Crystal; Symmetry; System; Functional; Result
Sr3SiO; Imma; -; MACE-MPA-0 (machine-learned potential); "shear modulus (VRH average) 31.83 GPa; aggregate Young's modulus Y (VRH) 78.83 GPa; highest Γ-point phonon frequency of the simulation cell 310.3 cm^-1; VRH Poisson's ratio 0.238; polycrystalline longitudinal elastic wave velocity vl 4.822 km/s; transverse wave speed cT in a polycrystalline solid 2.826 km/s"
orthorhombic SnGe2Pb2; Imm2, No. 44; -; DFT-r2SCAN; "ρ 6.925 g cm⁻³; average nearest-neighbor distance 2.714 Å; unit cell dimension a 4.412 Å; unit-cell parameter b 4.475 Å; unit-cell edge length c 32.96 Å; avg. NN distance at the Pb site (4 neighbors) 2.895 Å"
Ba2PdPtH8; C2/m; -; PET-MAD-S 1.6 (machine-learned potential); softest optical mode frequency at q = 0 (negative if unstable) 52.27 cm^-1
trigonal ordered Sc0.25Al0.75N; P3m1, No. 156; -1% biaxial strain in the (0001) plane; DFT-r2SCAN; "energy relative to the unstrained structure 2.846 meV atom⁻¹; average in-plane normal stress (+ tensile, − compressive) -3.885 GPa"
monoclinic Ta2NbCN2; Pm, No. 6; -; DFT-PBEsol; "density of states N(E) averaged over approximately EF ± 0.2 eV 0.228 states/eV per atom; shear modulus (VRH average) 172.2 GPa; aggregate Young's modulus Y (VRH) 434.2 GPa; VRH Poisson's ratio 0.261; polycrystalline longitudinal elastic wave velocity vl 6.682 km/s; transverse wave speed cT in a polycrystalline solid 3.799 km/s"
rhombohedral LaRhH6; R-3m, No. 166; -; SG4; total (electronic + ionic) dielectric constant 27.1
Mg4Nb2Pd3Au3; I4/mmm; -; DFT-PBEsol; E_form -0.49 eV atom⁻¹
Ca2AuAs; Fm-3m; -; DFT-PBEsol; bulk modulus 58 GPa
dehydroxylated pyrophyllite (Al2Si4O11); P-1; +1.5% biaxial strain in the (001) plane; HSE06+D3(BJ); calculated energy band gap 6.08 eV
Cu2TeI6; R-3; -; B3PW91; calculated lowest direct bandgap 2.260 eV
monoclinic TaNbPt2Pd8; C2/m, No. 12; +4.5% uniaxial strain along [100]; DFT-HSE06; "density of states N(E) averaged over approximately EF ± 0.4 eV 0.413 states/eV per atom; energy relative to the unstrained structure 16.14 meV atom⁻¹; stress along the uniaxial loading direction (positive for tension) 7.599 GPa"
tetragonal ordered AlP0.5As0.5; P-4m2, No. 115; at 8 GPa; PBE0-1/3; calculated lowest direct bandgap 3.174 eV